When H interstitial in 1:1:4 (In:Ga:Zn) amorphous In-Ga-Zn oxide (sample #6 (156 atoms), Fermi level at the CBM, relative to ½H2) is calculated with DD-PBE0 (remark: a learned potential made the glass; not checked against measurements), the formation energy at the most stable site (charge +1) is -0.63 eV, the formation energy at the most stable site (charge -1, counting only the hydride at -1) is 0.25 eV and the formation energy at the most stable site (charge -1, as a hydroxyl beside two trapped electrons) is 0.09 eV.

When atomic H adsorbed on Ru(0001) precovered with 1.3 dmbd per nm² (1.59 nm² cell, dmbd: 2,3-dimethylbutadiene) is calculated with optB88-vdW//rev-vdW-DF2 (remark: the same calculation in rev-vdW-DF2 missed its lab check on clean surfaces), the formation energy (against H2(g)) is -0.46 eV.

We ran RPBE//rev-vdW-DF2 on the reaction MoH(CO)2* → MoH(CO)* + CO* on Mo(110) and found that its activation barrier from the adsorbed reactant is 0.44 eV.

When Ru replacing W at a stacking fault with (110) fault plane in tungsten silicide (WSi2) (No. 139) (R = 1/4[1-11]) is calculated with PBEsol on r2SCAN geometries (remark: not checked against measurements), the segregation energy (on the site nearest the fault plane, negative if bound) is -0.109 eV.

When the etch step (*N)2SiF2 + CF4(g) → (*N)SiF3 + *N(CF3) (CF4 breaking the Si-N back bond; once the site has reacted with 1 HF) on amorphous Si3N4 surface with 4.3 F/nm² and 4.3 NH/nm² (Si site with initial bond lengths Si-F 1.58, 1.58 Å and Si-N 1.72, 1.74 Å, breaking the 1.72 Å bond, 1.16 nm² cell) is calculated with r2SCAN+rVV10 (remark: one patch of a glass that a learned potential made; one site of one small amorphous model; the surface is metastable, as it has a lower form), the zero-point correction to the activation barrier (from the adsorbed state) is -0.04 eV, the zero-point correction to the transition-state energy (relative to the separated reactants) is -0.03 eV and the zero-point correction to the adsorption energy before reaction is 0.01 eV.

We ran r2SCAN on nickel monosilicide (NiSi) (No. 62) (MnP-type phase, lattice parameters b < a < c, strained equibiaxially in tension parallel to (001), stress-free along the normal) and found that its volume change (at 0.8% biaxial strain) is 0.9 %, its volume change (at 2% biaxial strain) is 2.1 %, its volume change (at 4% biaxial strain) is 3.8 %, its volume change (at 6% biaxial strain) is 4.9 %, its volume change (at 8% biaxial strain) is 5.6 % and its volume change (at 9% biaxial strain) is 6.2 %.

When iridium (Ir) (No. 225) (relaxed (111)[11-2] shear, constant hydrostatic P = 4 GPa, stress and strain measured from the pressurized state) is calculated with PBEsol, the true shear stress (at 1.4% shear strain) is 3.08 GPa, the true shear stress (at 3.5% shear strain) is 7.49 GPa, the true shear stress (at 7% shear strain) is 14.0 GPa and the true shear stress (at 10.5% shear strain) is 18.8 GPa.

We ran r2SCAN on the H interstitial at the (10-10) IDB* inversion domain boundary in indium mononitride (InN) (No. 186) (in the q = +1 charge state) (remark: not checked against measurements) and found that its segregation energy (on the lowest site in the fault, negative if bound) is -0.461 eV.

When a polar o-phase (Pca21) HfO2 (001) film with 6 layers of metal ions and vacuum on both sides (polar axis c, 1×2 cell, with 2 × (OH⁻ added on the positive face and H⁺ added on the negative face), doped with 1 Ta for Hf and 1 N for O per 52 Å² cell, dopants in the outermost cation layer at the polarization's negative face) is calculated with r2SCAN+rVV10 (remark: not checked against measurements; includes a lasting rearrangement of the host), the mean effective coordination number of Ta is 4.8, the mean bond length of Ta is 1.948 Å, the mean Bader charge of Ta is 2.85 e, the mean number of cations bound to NH2 is 2, the mean bond length of NH2 is 2.30 Å and the mean Bader charge of NH2 is -0.62 e.

When a Ga atom (neighbours O at 1.86, 1.90, 1.92, 2.03 and 2.05 Å; nearest metal Zn at 2.70 Å; 3.94 Å from the defect) at interstitial H (charge +1; as a hydroxyl; nearest metals Zn at 2.5 Å, In at 2.7 Å, In at 2.7 Å, In at 2.7 Å and Zn at 2.9 Å) in amorphous In-Ga-Zn-O (In:Ga:Zn = 2:1:3) is calculated with HSE06 ΔSCF on r2SCAN geometries (remark: not checked against measurements; a learned potential made the glass; includes a lasting rearrangement of the glass; without the cell's charged background, about 0.2 eV higher per unit of positive charge), the core-level Ga 2p binding-energy shift (relative to its element's mean in the defect-free film) is 0.12 eV.

We ran rev-vdW-DF2 on CO2 adsorbed on N-terminated ε-TaN(10-11) and found that its shortest bond from adsorbate O to surface Ta is 2.14 Å, its shortest bond from adsorbate C to surface Ta is 2.20 Å and its longest O-C bond length within the adsorbate is 1.46 Å.

We ran r2SCAN ΔSCF on r2SCAN+rVV10 geometries on an F atom (bonded to Si of the surface) of reacted NF3 (split into N (on Si) and 3 × F (on Si)) on Si(100)(2×1) with 0.5 ML OH and 0.5 ML H paired on each dimer, with OH confined to one side of the row (at a coverage of 0.85/nm²) (remark: other products may be lower) and found that its core-level F 1s binding energy (from the vacuum level of the adsorbate-free surface, calibrated to one measured line) is 689.83 eV.

When the gas-phase reaction of Rh(CH2CHCH2)(CO)2 with H2 giving the oxidative-addition product RhH2(CH2CHCH2)(CO)2 is calculated with r2SCAN-D4//ωB97X-D3(BJ) (remark: the same calculation in ωB97M-V missed its lab check on activation energies), the transition-state enthalpy at 298 K (relative to the separated reactants, singlet path, step 2 of 2) is 38.6 kJ/mol.

When the 8-formula-unit anatase TiO2 cell containing 1 Mg_Ti and 1 oxygen vacancy (V_O) (lowest-energy configuration found, relaxed to zero stress, space group Cm) is calculated with r2SCAN+rVV10 (remark: not checked against measurements; the anatase cell is probably only metastable), the mean bond length of Ti is 1.916 Å, the shortest bond of Ti is 1.768 Å, the effective coordination number of Ti is 5.4, the largest displacement of Ti from its ideal site is 0.30 Å, the mean bond length of Mg is 2.014 Å and the shortest bond of Mg is 1.957 Å.

We ran r2SCAN on HSE06 geometries on a Cu dopant on a Si site in disilicon dinitride oxide (Si2N2O) (No. 36) (charge -2, spin 1/2, about C1 symmetry, nucleus: Cu with 1 O at 1.85 Å and 3 N at 1.89 to 2.02 Å, part of the defect and with the most spin) and found that its net spin on the atom (in its Voronoi cell) is 0.672 electrons.

When an In atom (bonded to 5 O at 2.03 to 2.35 Å) in amorphous ternary oxide containing indium and zinc in a mole ratio of 1 to 2 (defect-free quenched configuration #2) is calculated with LAK on r2SCAN geometries (remark: such values missed their lab check, which had only other elements; a learned potential made the glass), the quadrupole coupling C_Q of ¹¹⁵In is 257 MHz.

When the reaction Si-O-H* + HfCl4 → Si-O-HfCl3* + HCl (next cycle's ligand exchange; following O-H* + SiCl4 → O-SiCl3* + HCl and then O-SiCl3* + H2O → O-SiCl2(OH)* + HCl and then O-SiCl2(OH)* + H2O → O-SiCl(OH)2* + HCl and then O-SiCl(OH)2* + H2O → O-Si(OH)3* + HCl; the grafted Si is bonded to one O of the surface) on hydroxylated α-cristobalite SiO2(101) with 4.9 single silanols per nm² (surface cell area 1.63 nm²) is calculated with r2SCAN+rVV10 (remark: this method missed its lab check on barriers), the activation barrier (from the adsorbed state) is 0.92 eV, the transition-state energy (relative to the separated reactants) is -0.59 eV, the reverse barrier (from the adsorbed products) is 0.35 eV and the overall barrier (largest rise from any state to a later one, desorption included) is 0.95 eV.

We ran r2SCAN+rVV10 on a shorted metal-ferroelectric-metal structure of Pca2_1 Hf0.5Zr0.5O2(111) with Ru(0001) as top and bottom electrodes (6 cation planes thick, ordered alloy, hcp Ru strained to fit the film, abrupt single-domain model, polarization counted from cubic fluorite, with Ta in place of all the outermost cations and 1/2 O added for each outermost cation at its top interface, polarized away from the top interface) (remark: not checked against measurements) and found that its out-of-plane polarization in the film's middle as a share of the bulk's is 127 %.

We ran r2SCAN on a Zn atom (neighbours O at 1.88, 1.89 and 2.03 Å; nearest metal Ga at 3.02 Å; 3.93 Å from the defect) at an O vacancy (charge +1; the missing O was bonded to 3 Ga; nearest metals Ga at 1.6 Å, Ga at 1.7 Å, Ga at 2.6 Å, Ga at 3.3 Å and Ga at 3.4 Å) in amorphous ternary oxide containing gallium and zinc in a mole ratio of 5 to 1 (remark: a learned potential made the glass; the structure isn't a minimum in HSE06; this form is never the stable one in HSE06) and found that its net s spin on the atom (in its PAW sphere) is -0.001 electrons, its net p spin on the atom (in its PAW sphere) is -0.001 electrons and its net d spin on the atom (in its PAW sphere) is 0.005 electrons.

When MoO2Br/β-Mo2N(001) (mixed Mo/N termination) is calculated with detailed balance with unit sticking on RPBE//rev-vdW-DF2 (remark: the same calculation in rev-vdW-DF2 missed its lab check on binding energies), the log10 of the desorption rate constant in s⁻¹ (200 °C) is -21.4, the log10 of the desorption rate constant in s⁻¹ (300 °C) is -14.4 and the log10 of the desorption rate constant in s⁻¹ (400 °C) is -9.4.

We ran DD-PBE0 on r2SCAN geometries on an isolated Al atom dissolved in a-SiO2 (OH:Si = 1:6) (charge q = +1, E_F − E_VBM = E_g/2, mean of the per-cell minimum-energy sites) (remark: not checked against measurements; the glass is a bond-switching model; the glass settled further in some cells) and found that its solution energy (against a free Al atom) is -5.35 eV.

When the Br⁻ + SiH2Cl⁺ ion-pair channel of gas-phase SiH2ClBr under electron impact is calculated with ωB97M-V//ωB97X-D3(BJ) (remark: not checked against measurements), the thermochemical threshold energy at 0 K is 8.48 eV.

We ran PBE0-D3(BJ) on the gas-phase reaction SiH3CH2CHCH2 → CH2CHCH2 + SiH3 and found that its reaction enthalpy at 298 K is 284.0 kJ/mol and its reaction entropy at 298 K and 1 bar is 151 J/(mol K).

When SiH3SiH2 adsorbed on the Co/Si-terminated CoSi2(110) surface is calculated with r2SCAN+rVV10//rev-vdW-DF2 (remark: the same calculation in rev-vdW-DF2 missed its lab check; a bond is so stretched that an adsorbate may be little more than its pieces), the formation energy (against SiH4(g) and H2(g)) is -2.04 eV.

We ran r2SCAN on a normal As-As bond close to the interface between Al2O3 and the As-terminated In0.5Ga0.5As(001) surface (1.2 Å into the In0.5Ga0.5As from interface 2, the lower As-terminated (001) face of In0.5Ga0.5As against Al2O3, total charge 0, reaction: As-As + H2 → As-H + H-As) (remark: one path at one site in one model; a higher saddle may be missing; more than one step, with one saddle converged; not checked against measurements) and found that its energy of the transition state relative to the neutral site alone and H2 in the gas is 0.94 eV.

When an H atom (neighbours Ga at 2.07 Å (which has 5 O), Ga at 2.07 Å (4 O); nearest O at 2.23 and 2.26 Å) with the most spin in its sphere at interstitial H (charge 0; as H on metal; nearest metals Ga at 2.1 Å, Ga at 2.1 Å, Ga at 2.6 Å, Ga at 3.0 Å and Ga at 3.1 Å) in amorphous In-Ga oxide (In:Ga = 1:5) is calculated with HSE06 on r2SCAN geometries (remark: a learned potential made the glass; this form is never the stable one in HSE06), the net s spin on the atom (in its PAW sphere) is 0.320 electrons.

We ran RPBE//r2SCAN+rVV10 on the reaction SiH2Cl2(g) → SiHCl2* + H* (dissociative adsorption) at the two atoms of one dimer (bare Si and bare Si) on clean Si(001)-(2×1) surface with one Sn substituted just below the reaction site (surface cell area 2.36 nm²) (remark: not checked against measurements) and found that its adsorption energy before reaction (negative if bound) is 0.19 eV and its reaction energy (from the separated reactants to the product) is -1.55 eV.

We ran B2GP-PLYP-D3(BJ)//ωB97X-D3(BJ) on gaseous PhCN (name: benzonitrile) (remark: not checked against measurements) and found that its anion vertical detachment energy is 0.08 eV.

When the aqueous conversion of [Ru(C6H5O3)(H2O)4]²⁺ (octahedral, doublet, ligand bound by 1 carbonyl O and 1 phenolic O) to [Ru(C6H6O3)(OH)(H2O)4]²⁺ (octahedral, doublet, ligand bound by 1 phenolic O, protonated at carbonyl O) (balanced by liquid water; ligand, in any protonation state: maltolate) is calculated with ωB97M-V/SMD//B3LYP-D4 with no outer waters (remark: not checked against measurements), the standard Gibbs energy change at 25 °C is 31.9 kJ/mol.

We ran r2SCAN on the H interstitial in cubic boron monoarsenide (most stable configuration of each charge state) (remark: not checked against measurements) and found that its lowest principal value of the elastic dipole (positive if it expands the crystal) (charge 0) is 2.8 eV, its middle principal value of the elastic dipole (positive if it expands the crystal) (charge 0) is 2.8 eV and its highest principal value of the elastic dipole (positive if it expands the crystal) (charge 0) is 17.2 eV.

We ran r2SCAN+rVV10 on one Ne atom in a-SiBCN containing 8 at.% H (Si28B24N54C8H10 cell) (geometry: transition state, site: bottleneck of one cell, ring atoms: 8 Si, 3 B, 11 N, center to nearest atom of undisturbed glass: 1.97 Å, closest contact: Ne–H 2.06 Å) (remark: the glass is a bond-switching model) and found that its harmonic wavenumber of the guest with the glass held still (highest mode) is 280 cm-1 and its harmonic wavenumber of the guest with the glass held still (2nd highest mode) is 160 cm-1.

When a Zn atom (bonded to 4 O at 1.94 to 2.09 Å) in amorphous In-Ga-Zn-O (In:Ga:Zn = 2:2:1) (defect-free quenched configuration #4) is calculated with r2SCAN (remark: such values missed their lab check; a learned potential made the glass), the quadrupole coupling C_Q of ⁶⁷Zn is -21.7 MHz and the field-gradient asymmetry η is 0.58.